With r2SCAN ΔSCF on r2SCAN+rVV10 geometries, we obtain for an O atom (bonded to C) of intact adsorbed CO on bare GaAs(110) (coverage 0.74 per nm²) (remark: not checked against measurements; less sure, as electrons probably drifted into a level that the hole pulls down) an O 1s binding energy shift relative to O bonded to C in gas-phase CO of -3.37 eV and a final-state contribution to the O 1s core-level shift relative to O bonded to C in gas-phase CO of -4.47 eV. Calculations on an O atom (bonded to 3 Al at 1.77 to 1.80 Å; 2.3 Å from the defect's centre; 2.7 Å into the amorphous Al2O3 from the interface) at an O vacancy (charge 0; 1.7 Å into the amorphous Al2O3 from the interface) in a stack of Al2O3 on the cation-terminated In0.5Ga0.5As(001) surface with PBEsol ΔSCF on HSE06 geometries (remark: atoms' shifts narrowly missed their lab check; one small model of the interface; the alloy is an ordered stand-in; includes a wider rearrangement of the stack; its carriers may lie in a trap of the stack's own) yield an O 1s core-level shift relative to the same atom in the defect-free structure of 1.45 eV, an O 1s initial-state shift referenced to the same atom without the defect of 1.41 eV and an O 1s ΔBE, final-state part (with defect minus without, same atom) of 0.04 eV. Calculations on an O atom (bonded to 3 Al at 1.81 to 1.96 Å; 4.8 Å from the defect's centre; 4.0 Å into the amorphous Al2O3 from the interface at the C face (000-1) of 4H-SiC) at an O vacancy (charge 0; 1.8 Å into the amorphous Al2O3 from the interface at the C face (000-1) of 4H-SiC) in a stack of 4H-SiC(0001)/Al2O3 interface structure with PBEsol ΔSCF on HSE06 geometries (remark: atoms' shifts narrowly missed their lab check; one small model of the interface) yield an O 1s core-level shift relative to the same atom in the defect-free structure of 0.09 eV, an O 1s initial-state shift referenced to the same atom without the defect of 0.08 eV and an O 1s ΔBE, final-state part (with defect minus without, same atom) of 0.01 eV. With RPBE ΔSCF on r2SCAN+rVV10 geometries, we obtain for an O atom (in Cl2OW; bonded to W, and to Rh of the surface) of reacted WOCl4 (split into Cl2OW (on Rh) and 2 × Cl (on Rh)) on clean Rh(111) (coverage = 1.01/nm2) (remark: not checked against measurements; other products may be lower) a ΔBE(O 1s) vs. O bonded to W in WOCl4(g) (adsorbate-free surface work function Φ added) of -3.37 eV. Calculations on an O atom (neighbours Ga at 1.82 Å (which has 4 O), In at 2.05 Å (5 O), In at 2.15 Å (6 O); 1.91 Å from the defect) at an O vacancy (charge +2; the missing O was bonded to 2 In, 1 Ga and 1 Zn; nearest metals In at 2.3 Å, In at 2.6 Å, Zn at 2.7 Å, Ga at 2.7 Å and In at 3.4 Å) in non-crystalline In–Ga–Zn oxide with [In]:[Ga]:[Zn] = 2:3:1 with HSE06 ΔSCF on r2SCAN geometries (remark: not checked against measurements; a learned potential made the glass; without the cell's charged background, about 0.2 eV higher per unit of positive charge) yield an O 1s core-level binding energy shift relative to the O average in the defect-free film of 0.84 eV. Calculations on the O atom (of those within 4 Å) whose 1s level changes most at an O vacancy holding one H (charge -1; with two electrons trapped on metals) in amorphous In-Ga-Zn oxide (In:Ga:Zn = 1:1:4) with LAK ΔSCF on r2SCAN geometries (remark: not checked against measurements; a learned potential made the glass; without the cell's charged background, about 0.2 eV higher per unit of positive charge; most sites may ionize in a larger cell; some sites include a lasting rearrangement of the glass; most sites are probably less stable than at charge +1) yield an O 1s XPS binding-energy shift from the element's mean in the defect-free film (22-site average) of -0.41 eV, an O 1s binding energy minus its mean over O atoms in the defect-free film, lowest of 22 sites of -1.47 eV, an E_b(O 1s, highest of 22 sites) − E_b(O 1s, defect-free film mean) of 0.67 eV, an O 1s BE shift vs. the defect-free film's O mean (average of the 3 sites with 1 In, 1 Ga, and 2 Zn nearest neighbors) of -0.08 eV and a mean O 1s binding-energy shift of the 4 sites coordinated by 1 In and 3 Zn, referenced to the mean for O in the defect-free film of -1.05 eV. Calculations on an O atom (neighbours Ga at 1.87 Å (which has 4 O), Ga at 1.89 Å (5 O), Ga at 2.14 Å (6 O)) in non-crystalline In–Ga–Zn oxide with [In]:[Ga]:[Zn] = 1:4:1 (quenched sample no. 6, free of defects) with HSE06 ΔSCF on r2SCAN geometries (remark: not checked against measurements; a learned potential made the glass) yield an O 1s core-level binding energy shift relative to the O average in the defect-free film of -0.48 eV. Calculations on an O atom (in C6H14O3V; bonded to C and V; accepting an H bond from O; one of 2 alike) of the adsorbed product of the step O-H* + VO(OiPr)3 → O-VO(OiPr)2* + iPrOH on hydroxylated α-Al2O3(0001) (15.3 bridging OH/nm²) (coverage = 0.73/nm2) with r2SCAN ΔSCF on r2SCAN+rVV10 geometries (remark: not checked against measurements; the product may have lower forms) yield a core-level O 1s binding-energy shift (relative to O bonded to C and V in gaseous VO(OiPr)3) of -0.82 eV, an initial-state part of the O 1s shift (relative to O bonded to C and V in gaseous VO(OiPr)3) of -0.04 eV and a final-state (screening) part of the O 1s shift (relative to O bonded to C and V in gaseous VO(OiPr)3) of -0.78 eV. With r2SCAN ΔSCF on HSE06 geometries, we obtain for an O atom (bonded to 2 Si at 1.62 to 1.68 Å with an angle of 124°; 2.6 Å from the defect's centre; 1.5 Å into the amorphous SiO2 from the interface) at an O vacancy (charge 0; 1.8 Å into the amorphous SiO2 from the interface) in a stack of SiO2 on (001)-oriented Si0.75Ge0.25 strained to match the silicon lattice (remark: atoms' shifts narrowly missed their lab check; one small model of the interface; the alloy is an ordered stand-in) an O 1s CLS vs. mean BE inside defect-free a-SiO2 of -1.17 eV. With HSE06 ΔSCF, we obtain for an O atom (bonded to 1 H at 0.98 Å, 1 Fe at 2.18 Å and 2 In at 2.32 to 2.37 Å; bonded to the added H and Fe; 4.5 Å into the bixbyite In2O3 from the interface) at Fe on In's site with added H (charge +1; spin moment 5 μB; 3.8 Å into the bixbyite In2O3 from the interface) in a stack of amorphous Al2O3 on bixbyite In2O3(001) (remark: atoms' shifts narrowly missed their lab check; one small model of the interface; the mean of any spin-split line) a core-level O 1s binding-energy shift (relative to the mean line inside the bixbyite In2O3 without the defect) of 1.97 eV. Calculations on a surface O atom (bonded to 3 La, and to C of the adsorbate; 0.4 Å above the adsorbate-free surface's top heavy atom) beside intact adsorbed hexafluoroacetylacetone (enol) on pristine hexagonal La2O3(0001) (coverage = 0.83/nm2) with HSE06 ΔSCF on r2SCAN+rVV10 geometries (remark: its lab check passed, but had no case like this; the substrate's O line converged slowly; a little less sure, as it converged slowly) yield an O 1s core-level shift with respect to the substrate line of 2.66 eV. Calculations on an O atom (neighbours In at 2.07 Å (which has 5 O), In at 2.21 Å (5 O), In at 2.26 Å (6 O), In at 2.28 Å (6 O); 2.63 Å from the defect) at interstitial H (charge -1; as H on metal; nearest metals In at 1.8 Å, In at 1.9 Å, Zn at 2.9 Å, In at 3.0 Å and In at 3.2 Å) in amorphous In-Zn oxide (In:Zn = 2:1) with r2SCAN ΔSCF (remark: not checked against measurements; a learned potential made the glass; usually not the lowest form at this charge; without the cell's charged background, about 0.2 eV higher per unit of positive charge) yield an O 1s core-level binding energy shift relative to the O average in the defect-free film of -0.17 eV.